According to HSE06 hybrid DFT, Sr4Ta2PN5 [P1] (close pair) has a closest separation of the P atom pair of 3.785 Å. According to r2SCAN meta-GGA, Mg3Zn18S9P2Te10 [P1] (middle pair) has a closest separation of the P atom pair of 5.609 Å. At the r2SCAN+D3(BJ) level, Ti3Sn12S15P2Se13 [Cm] (far pair) shows a closest separation of the P atom pair of 8.898 Å. At the r2SCAN meta-GGA level, Mg7Sc7P2Se12 [P1] (middle pair) shows a closest separation of the P atom pair of 4.012 Å. According to r2SCAN meta-GGA, Ta7Nb7V7C12P2 [P1] (close pair) has a closest separation of the P atom pair of 2.564 Å.